Simulation summary

* Au2P2SeS3 (Cm): r²SCAN+D3(BJ) (remark: doubtful: the cell and its end members may not have kept one structure) energy of mixing from AuPS2 and AuPSe2 in the Pm structure 18.62 meV/atom